First-principles data

Compound; Space group; Functional; Result
InFrO; Cmce; r2SCAN+rVV10; "shortest In–O distance 2.13 Å; shortest Fr–O distance 3.05 Å"
PtPd3B; Immm; r²SCAN; "shortest Pd–B distance 2.06 Å; shortest Pt–B distance 2.10 Å"
VAlLiF6; P-31c; r2SCAN+U; "shortest Al–F distance 1.81 Å; shortest V–F distance 2.08 Å; shortest Li–F distance 2.12 Å"
Sc2Pt9In; P4/mmm; r²SCAN; "shortest Sc–Pt distance 2.79 Å; nearest-neighbour spacing d(Pt–Pt) 2.80 Å; shortest Pt–In distance 2.82 Å"